DFT results

formula & space group & system & method & result & experiment \\
\hline
lanthanum calcium borate & No. 5 & at 300 K & r2SCAN meta-GGA & lattice thermal conductivity 4.8 W/(m·K); κ$_{L}$ (isotopically pure) 4.8 W/(m·K); phonon thermal conductivity κ$_{ph}$ in grains of size 100 nm 3.2 W/(m·K); phonon thermal diffusivity D$_{ph}$ 2.2 mm²/s; isochoric volumetric heat capacity 2.15 MJ/(m³ K); heat-capacity-weighted anharmonic phonon linewidth as a percentage of frequency 1.1 & - \\
NiIr$_{2}$F$_{9}$ & No. 150 & at 300 K & r2SCAN+U & lattice thermal conductivity along the a axis 3.5 W/(m·K); phonon thermal conductivity along b 3.5 W/(m·K); κ$_{L}$ along c 5.0 W/(m·K) & - \\
CsErS$_{2}$ & No. 166 & at 600 K & r2SCAN+rVV10 & lattice thermal conductivity 1.9 W/(m·K); κ$_{L}$ (isotopically pure) 1.9 W/(m·K); phonon thermal conductivity κ$_{ph}$ in grains of size 100 nm 1.5 W/(m·K); phonon thermal diffusivity D$_{ph}$ 1.3 mm²/s; isochoric volumetric heat capacity 1.46 MJ/(m³ K); heat-capacity-weighted anharmonic phonon linewidth as a percentage of frequency 3.9 & - \\
Cu$_{2}$Ga$_{2}$TeS$_{3}$ & No. 5 & at 600 K & r2SCAN meta-GGA & lattice thermal conductivity along the a axis 3.8 W/(m·K); phonon thermal conductivity along b 3.1 W/(m·K); κ$_{L}$ along c 3.6 W/(m·K) & - \\
Ca$_{2}$MoO$_{5}$ & No. 5 & at 300 K & r2SCAN meta-GGA & lattice thermal conductivity along the a axis 5.9 W/(m·K); phonon thermal conductivity along b 4.0 W/(m·K); κ$_{L}$ along c 6.2 W/(m·K) & - \\
MgMnMo$_{2}$N$_{4}$ & No. 13 & at 600 K & r2SCAN meta-GGA & lattice thermal conductivity along the a axis 4.4 W/(m·K); phonon thermal conductivity along b 17 W/(m·K); κ$_{L}$ along c 16 W/(m·K) & - \\
ordered Hg$_{0.5}$Cd$_{0.5}$Te & No. 115 & at 300 K & r2SCAN+rVV10 & lattice thermal conductivity along the a axis 0.92 W/(m·K); phonon thermal conductivity along b 0.92 W/(m·K); κ$_{L}$ along c 0.77 W/(m·K) & - \\
Ca3Al2As4 & Pnnm & at 600 K & r2SCAN meta-GGA & lattice thermal conductivity along the a axis 1.3 W/(m·K); phonon thermal conductivity along b 1.5 W/(m·K); κ$_{L}$ along c 3.3 W/(m·K) & - \\
vanadium(III) bromide & No. 2 & at 600 K & r2SCAN+U+rVV10 & lattice thermal conductivity along the a axis 1.5 W/(m·K); phonon thermal conductivity along b 1.4 W/(m·K); κ$_{L}$ along c 0.62 W/(m·K) & - \\
Ga-jadeite (NaGaSi$_{2}$O$_{6}$) & - & at 300 K & r2SCAN meta-GGA & lattice thermal conductivity along the a axis 5.6 W/(m·K); phonon thermal conductivity along b 5.8 W/(m·K); κ$_{L}$ along c 8.9 W/(m·K) & - \\
La$_{3}$AlCrS$_{7}$ & No. 4 & at 300 K & r2SCAN meta-GGA & lattice thermal conductivity 0.99 W/(m·K); κ$_{L}$ (isotopically pure) 0.99 W/(m·K); phonon thermal conductivity κ$_{ph}$ in grains of size 100 nm 0.79 W/(m·K); phonon thermal diffusivity D$_{ph}$ 0.60 mm²/s; isochoric volumetric heat capacity 1.64 MJ/(m³ K); heat-capacity-weighted anharmonic phonon linewidth as a percentage of frequency 3.3 & - \\
Cs$_{2}$MnSe$_{2}$ & No. 72 & at 300 K & r2SCAN+rVV10 & lattice thermal conductivity 0.79 W/(m·K); κ$_{L}$ (isotopically pure) 0.80 W/(m·K); phonon thermal conductivity κ$_{ph}$ in grains of size 100 nm 0.68 W/(m·K); phonon thermal diffusivity D$_{ph}$ 0.70 mm²/s; isochoric volumetric heat capacity 1.13 MJ/(m³ K); heat-capacity-weighted anharmonic phonon linewidth as a percentage of frequency 3.8 & - \\
Nd$_{2}$AlO$_{3}$N & No. 107 & at 300 K & r2SCAN meta-GGA & lattice thermal conductivity along the a axis 9.2 W/(m·K); phonon thermal conductivity along b 9.2 W/(m·K); κ$_{L}$ along c 7.7 W/(m·K) & - \\
Sr3InRhO6 & R-3c & at 600 K & r2SCAN meta-GGA & lattice thermal conductivity 2.9 W/(m·K); κ$_{L}$ (isotopically pure) 2.9 W/(m·K); phonon thermal conductivity κ$_{ph}$ in grains of size 100 nm 2.4 W/(m·K); phonon thermal diffusivity D$_{ph}$ 1.0 mm²/s; isochoric volumetric heat capacity 2.83 MJ/(m³ K); heat-capacity-weighted anharmonic phonon linewidth as a percentage of frequency 4.1 & - \\
Mn$_{3}$WO$_{6}$ & No. 146 & at 300 K & r2SCAN+U & lattice thermal conductivity 3.5 W/(m·K); κ$_{L}$ (isotopically pure) 3.5 W/(m·K); phonon thermal conductivity κ$_{ph}$ in grains of size 100 nm 2.5 W/(m·K); phonon thermal diffusivity D$_{ph}$ 1.2 mm²/s; isochoric volumetric heat capacity 2.86 MJ/(m³ K); heat-capacity-weighted anharmonic phonon linewidth as a percentage of frequency 3.7 & - \\
inverse spinel nickel gallate & No. 91 & at 600 K & r2SCAN+U & lattice thermal conductivity along the a axis 15 W/(m·K); phonon thermal conductivity along b 15 W/(m·K); κ$_{L}$ along c 16 W/(m·K) & - \\
Ba$_{3}$BiO$_{3}$Cl$_{3}$ & No. 62 & at 300 K & r2SCAN+rVV10 & lattice thermal conductivity along the a axis 1.1 W/(m·K); phonon thermal conductivity along b 1.2 W/(m·K); κ$_{L}$ along c 0.53 W/(m·K) & - \\
beta-zirconium nitride iodide & - & at 300 K & r2SCAN+rVV10 & lattice thermal conductivity 11 W/(m·K); κ$_{L}$ (isotopically pure) 11 W/(m·K); phonon thermal conductivity κ$_{ph}$ in grains of size 100 nm 6.4 W/(m·K); phonon thermal diffusivity D$_{ph}$ 6.7 mm²/s; isochoric volumetric heat capacity 1.65 MJ/(m³ K); heat-capacity-weighted anharmonic phonon linewidth as a percentage of frequency 1.3 & - \\
zinc metagermanate & No. 15 & at 300 K & r2SCAN meta-GGA & lattice thermal conductivity 4.4 W/(m·K); κ$_{L}$ (isotopically pure) 4.4 W/(m·K); phonon thermal conductivity κ$_{ph}$ in grains of size 100 nm 3.1 W/(m·K); phonon thermal diffusivity D$_{ph}$ 1.6 mm²/s; isochoric volumetric heat capacity 2.77 MJ/(m³ K); heat-capacity-weighted anharmonic phonon linewidth as a percentage of frequency 2.7 & - \\
CuInSnSe4 & I-4 & at 600 K & r2SCAN+rVV10 & lattice thermal conductivity along the a axis 1.6 W/(m·K); phonon thermal conductivity along b 1.6 W/(m·K); κ$_{L}$ along c 2.2 W/(m·K) & - \\
BiSbTe$_{3}$ & No. 11 & at 300 K & r2SCAN+rVV10 & lattice thermal conductivity 0.76 W/(m·K); κ$_{L}$ (isotopically pure) 0.76 W/(m·K); phonon thermal conductivity κ$_{ph}$ in grains of size 100 nm 0.59 W/(m·K); phonon thermal diffusivity D$_{ph}$ 0.66 mm²/s; isochoric volumetric heat capacity 1.15 MJ/(m³ K); heat-capacity-weighted anharmonic phonon linewidth as a percentage of frequency 5.4 & BiSbTe3 (R-3m): thermal conductivity = 1 W/(m K) (lattice part, p-type) \\
HfZrSeS5 & Pm & at 300 K & r2SCAN+rVV10 & lattice thermal conductivity 9.0 W/(m·K); κ$_{L}$ (isotopically pure) 9.1 W/(m·K); phonon thermal conductivity κ$_{ph}$ in grains of size 100 nm 5.1 W/(m·K); phonon thermal diffusivity D$_{ph}$ 5.1 mm²/s; isochoric volumetric heat capacity 1.74 MJ/(m³ K); heat-capacity-weighted anharmonic phonon linewidth as a percentage of frequency 1.3 & - \\
Cs$_{2}$Pd$_{3}$Se$_{4}$ & No. 69 & at 300 K & r2SCAN+rVV10 & lattice thermal conductivity 1.9 W/(m·K); κ$_{L}$ (isotopically pure) 2.0 W/(m·K); phonon thermal conductivity κ$_{ph}$ in grains of size 100 nm 1.6 W/(m·K); phonon thermal diffusivity D$_{ph}$ 1.4 mm²/s; isochoric volumetric heat capacity 1.41 MJ/(m³ K); heat-capacity-weighted anharmonic phonon linewidth as a percentage of frequency 1.2 & - \\
CuBSe$_{2}$ & No. 33 & at 300 K & r2SCAN meta-GGA & lattice thermal conductivity 6.9 W/(m·K); κ$_{L}$ (isotopically pure) 7.1 W/(m·K); phonon thermal conductivity κ$_{ph}$ in grains of size 100 nm 2.9 W/(m·K); phonon thermal diffusivity D$_{ph}$ 3.3 mm²/s; isochoric volumetric heat capacity 2.09 MJ/(m³ K); heat-capacity-weighted anharmonic phonon linewidth as a percentage of frequency 1.4 & - \\